Formula, Symmetry, Case, Functional, Remark, Result, experimental value
GeSb2Te4, -, freestanding sheet, GGA-PBE, without LO-TO splitting, top optical phonon 168 cm⁻¹, -
ordered Ta0.5Nb0.5As0.5P0.5, Cm, -1.2% uniaxial deformation along [010], r²SCAN, -, lattice constant a 12.12 Å; lattice constant b 3.352 Å; lattice constant c 10.21 Å; density 9.512 g/cm³; mean distance to the nearest neighbour 2.554 Å; shortest distance from P to its first shell of neighbours 2.524 Å, -
ZnAl2SiO6, I4/m, -, DFT-LDA, -, mean electron mass 0.34 electron masses, -
ScCo6Ge6, P6/mmm, -, r²SCAN, -, density of states within about 0.4 eV of the Fermi level 0.556 states/eV per atom, -
PtPb2, P31m, -, GGA-PBE, -, volume 26.4 Å³ per atom, -
ordered In0.5Ga0.5As, P-4m2, in the unit cell of InGaSb2, r2SCAN+D3(BJ), -, calculated band gap 0.00 eV, "In0.5Ga0.5As (alloy): band gap 0.8 eV (polycrystal, 100 K, direct, n = 5e16 to 2.5e18 cm-3, photoconductivity)"
KNi3F7, Imma, -, PBE+U, -, energy of formation -2.42 eV per atom, -
ordered NaTa0.5Nb0.5O3, R-3, -, GGA-PBEsol, -, energy of formation -2.64 eV per atom, -
Ni2SeO, P4/mmm, under 5 GPa, WC, doubtful, net moment 0.13 μB per atom, -
Ba2ScTaO6, Pmm2, -1.5% uniaxial deformation along [100], r²SCAN, doubtful, mean electron mass 0.68 electron masses, -
HfNbO4, P21/c, -, SevenNet-l3i5 (machine-learned potential), -, shear modulus (Hill average) 73.15 GPa; Young's modulus (Hill average) 197.2 GPa; Poisson's ratio (Hill average) 0.348; longitudinal speed of sound in a polycrystal 6.520 km/s; transverse speed of sound in a polycrystal 3.146 km/s; elastic Debye temperature 452.9 K, -
CuCo7, P4/mmm, (001)-plane biaxial strain: -1.5%, GGA-PBE, -, lattice constant a 2.454 Å; lattice constant c 14.45 Å; density 9.082 g/cm³; mean distance to the nearest neighbour 2.454 Å; shortest distance from Co to its first shell of neighbours 2.454 Å; longest distance from Co to its first shell of neighbours 2.574 Å, -